Simulation summary

monoclinic C₇H₄O₂SZn (C2/c, monoclinic) by r²SCAN+rVV10 → interlayer distance in the bulk crystal 13.54 Å, minimum interlayer atom–atom distance 2.21 Å
orthorhombic C₃H₆MnN₄O₄ (Pca2₁, orthorhombic) by r²SCAN+rVV10 → interlayer distance in the bulk crystal 4.05 Å, minimum interlayer atom–atom distance 1.72 Å
orthorhombic Ca₄Ru (Ibam, orthorhombic) by r²SCAN+rVV10 → interlayer distance in the bulk crystal 7.16 Å, minimum interlayer atom–atom distance 3.89 Å
monoclinic AgSnP₂Se₆ (C2, monoclinic) by r²SCAN+rVV10 → interlayer distance in the bulk crystal 6.75 Å, minimum interlayer atom–atom distance 3.83 Å
triclinic C₆H₈Li₂O₄ (P1̄, triclinic) by r²SCAN+rVV10 → interlayer distance in the bulk crystal 11.45 Å, minimum interlayer atom–atom distance 2.24 Å
HgSe (Pnma) by r²SCAN+rVV10 → interlayer distance in the bulk crystal 4.17 Å, minimum interlayer atom–atom distance 3.27 Å
ErSeI (Pmmn) by r²SCAN+rVV10 → interlayer distance in the bulk crystal 8.83 Å, minimum interlayer atom–atom distance 4.18 Å
orthorhombic SiNF (Pmn2₁, orthorhombic) by r²SCAN+rVV10 → interlayer distance in the bulk crystal 4.82 Å, minimum interlayer atom–atom distance 2.87 Å
monoclinic IrS₄ (P2₁/c, monoclinic) by r²SCAN+rVV10 → interlayer distance in the bulk crystal 6.14 Å, minimum interlayer atom–atom distance 3.52 Å
monoclinic C₇H₆N₄Zn (C2/c, monoclinic) by r²SCAN+rVV10 → interlayer distance in the bulk crystal 7.09 Å, minimum interlayer atom–atom distance 2.33 Å
MnFeSe2 (P-4m2) by r²SCAN+rVV10 → interlayer distance in the bulk crystal 5.51 Å, minimum interlayer atom–atom distance 3.81 Å
triclinic C₂₀H₁₆Cl₂N₂O₄Zn₂ (P1̄, triclinic) by r²SCAN+rVV10 → interlayer distance in the bulk crystal 3.19 Å, minimum interlayer atom–atom distance 2.38 Å
monoclinic SnTaS₄ (C2/m, monoclinic) by r²SCAN+rVV10 → interlayer distance in the bulk crystal 5.77 Å, minimum interlayer atom–atom distance 3.52 Å
triclinic YPSe₂S₂ (P1̄, triclinic) by r²SCAN+rVV10 → interlayer distance in the bulk crystal 6.83 Å, minimum interlayer atom–atom distance 3.62 Å
monoclinic C₁₀H₈CoN₂S₂ (C2/c, monoclinic) by r²SCAN+rVV10 → interlayer distance in the bulk crystal 4.84 Å, minimum interlayer atom–atom distance 2.48 Å
monoclinic NiIrTe₄ (P2/m, monoclinic) by r²SCAN+rVV10 → interlayer distance in the bulk crystal 5.34 Å, minimum interlayer atom–atom distance 3.35 Å